* LaPd8 in I4/mmm: r²SCAN mean Bader charge (La) 1.45 e, mean Bader charge (Pd) -0.18 e
* PbIn2Cl4 in #55: r2SCAN+rVV10 mean Bader charge (Pb) 1.32 e, mean Bader charge (In) 0.79 e, mean Bader charge (Cl) -0.73 e
* Sr2Au4Zn3Ga in #115: r²SCAN mean Bader charge (Sr) 1.46 e, mean Bader charge (Au) -1.03 e, mean Bader charge (Zn) 0.30 e, mean Bader charge (Ga) 0.29 e
* PaPt6In in P4/mmm: r²SCAN mean Bader charge (Pa) 1.96 e, mean Bader charge (Pt) -0.51 e, mean Bader charge (In) 1.08 e
* C14H13O5P in P-1: r2SCAN+rVV10 mean Bader charge (C) 0.05 e, mean Bader charge (H) 0.20 e, mean Bader charge (P) 3.63 e, mean Bader charge (O) -1.39 e
* Sr6Au(CN2)2N3 in P21212: r²SCAN mean Bader charge (Sr) 1.48 e, mean Bader charge (Au) -0.25 e, mean Bader charge (C) 1.58 e, mean Bader charge (N) -1.69 e
* C16H8F4I2N4 in #2: r2SCAN+rVV10 mean Bader charge (C) 0.31 e, mean Bader charge (H) 0.09 e, mean Bader charge (N) -0.88 e, mean Bader charge (I) 0.30 e, mean Bader charge (F) -0.69 e
* GdCu in Pm-3m: r²SCAN mean Bader charge (Gd) 1.30 e, mean Bader charge (Cu) -1.30 e
* Sc12Ir3Br16 in #2: r2SCAN+rVV10 mean Bader charge (Sc) 1.66 e, mean Bader charge (Ir) -2.76 e, mean Bader charge (Br) -0.73 e
* MnSn2O6 in #136: r2SCAN+U mean Bader charge (Mn) 2.08 e, mean Bader charge (Sn) 2.62 e, mean Bader charge (O) -1.22 e
* C6H10Cl4N2Pt in #14: r2SCAN+rVV10 mean Bader charge (N) -1.33 e, mean Bader charge (H) 0.08 e, mean Bader charge (Pt) 1.32 e, mean Bader charge (C) 0.37 e, mean Bader charge (Cl) -0.42 e
* CaLa2Pd4Ga3 in #115: r²SCAN mean Bader charge (Ca) 1.27 e, mean Bader charge (La) 1.56 e, mean Bader charge (Pd) -1.03 e, mean Bader charge (Ga) -0.09 e
* CuSb2Xe2F16 in #14: r2SCAN+U+rVV10 mean Bader charge (Cu) 1.52 e, mean Bader charge (Sb) 3.40 e, mean Bader charge (Xe) 1.32 e, mean Bader charge (F) -0.68 e
* ZnGa2Te4 in #121: r2SCAN+rVV10 mean Bader charge (Zn) 0.55 e, mean Bader charge (Ga) 0.69 e, mean Bader charge (Te) -0.48 e
* RbNa2UBr6 in #146: r2SCAN+U mean Bader charge (Rb) 0.86 e, mean Bader charge (Na) 0.88 e, mean Bader charge (U) 2.03 e, mean Bader charge (Br) -0.78 e
* MgBr2·H2O in Pnma: r2SCAN+rVV10 mean Bader charge (Mg) 1.73 e, mean Bader charge (O) -1.31 e, mean Bader charge (H) 0.62 e, mean Bader charge (Br) -0.83 e